Simulation summary

formula  space group  functional  ρλ along the worst axis [×10⁻¹⁶ Ω m²]
HgIn$_{3}$F$_{3}$  P2$_{1}$/m  r2SCAN+rVV10  132
Ta$_{2}$VRu  P4/mmm  DFT-r2SCAN  16.6
Zr2Ru5GaSi2  P4/mbm  DFT-r2SCAN  55.1
ScZrCSe  P-3m1  DFT-r2SCAN  438